LDA gives beta1-AlCu3 (Fm-3m) a near-Fermi-level density of states (DOS, window half-width ≈ 0.2 eV) of 0.256 states/eV per atom and an average v_F of 12.08 10⁵ m/s.
HSE06 gives Bi2AuNi (P-3m1) a near-Fermi-level density of states (DOS, window half-width ≈ 0.2 eV) of 0.342 states/eV per atom.